Simulation summary

## AuSb3Se3 in P21/m, no. 11
OFR2 results
average DOS within approximately ±0.4 eV of the Fermi level: 0.353 states/eV per atom

## CaLa2Pd3 in P4/mmm, no. 123, Y substitutional on La, 1 in 8
r2SCAN results
average DOS within approximately ±0.4 eV of the Fermi level: 0.579 states/eV per atom

## TiPt6Zn in P4/mmm
WC results
average DOS within approximately ±0.4 eV of the Fermi level: 0.592 states/eV per atom

## Ba2AuGa3Ge4 in P-4m2, neutral Au-on-Ga antisite (5-fold site), 40-atom cell
PBEsol results
average DOS within approximately ±0.4 eV of the Fermi level: 0.327 states/eV per atom